Computed values

crystal & system & method & remark & result \\
\hline
gas-phase dissociation MeOCH2CH2OMe → CH3OCHCH2OCH3 + H & parent molecule: 1,2-dimethoxyethane & PBE0-D3(BJ)//ωB97X-D3(BJ) & not checked against measurements & energy required to break the bond at T = 0 K 3.81 eV \\
the reaction SiCl* → Cl* + Si* on Si-terminated TaSi2(10-12) & - & harmonic transition-state theory on r²SCAN+rVV10//rev-vdW-DF2 & the same calculation in rev-vdW-DF2 missed its lab check on barriers; DFT didn't follow the whole path & log10 of the rate constant of the forward reaction in s⁻¹ at 200 °C 3.5; log10 of the rate constant of the forward reaction in s⁻¹ at 300 °C 5.0; log10 of the rate constant of the forward reaction in s⁻¹ at 400 °C 6.1; log10(k_rev/s⁻¹) at 300 °C, per site at unit coverages 4.5 \\
interstitial H near the interface of Si₀.₅Ge₀.₅ strained to Si(001) & 4.1 Å on the Si side of interface 1, coordinated by 2 Si at charge +1 and by 1 Si at charge -1 & HSE06 & one site in one model; a metastable level; this method missed its lab check & ε_vert(0→+1) − E_VBM(Si₀.₅Ge₀.₅) 0.36 eV; relaxation energy after the vertical transition from charge 0 to +1 0.04 eV; 1D configuration coordinate offset ΔQ, charge states +1/0 0.8 amu^½ Å \\
antipolar orthorhombic (Pbca) Hf0.5Zr0.5O2 with Gd on 3.12% of the cation sites and Ta on 3.12% of the cation sites & stress-free, one quasi-random Hf15Zr15GdTaO64 cell & LDA & not checked against measurements & smallest of the three pseudocubic lattice parameters 4.975 Å; intermediate pseudocubic lattice constant 5.023 Å; long-axis lattice parameter of the pseudocubic cell 5.198 Å \\